Simulation summary

At the r²SCAN level, Fe3Co3Si2 [Pmmm] shows a crystal density of 7.62 g cm⁻³, an E_hull (compound itself excluded from the hull) of 65 meV/atom, an E_coh per atom of 5.01 eV/atom and an electronic DOS g(E_F) of 0.26 per eV per atom. At the RPA, on RPBE's structures level, the (011) surface of HfTi2N2 [Immm] shows an adsorption energy of CO in the random phase approximation of -2.10 eV.